When a-InGaZnO4:H_i (mean across samples) is calculated with HSE06 (relaxed in HSE06) + transition-state theory with r2SCAN prefactors (remark: a learned potential made the glass; the activation energy is too high, to judge by measurements), the activation energy of the defect's diffusivity at charge +1, 100 to 400 °C is 1.31 eV.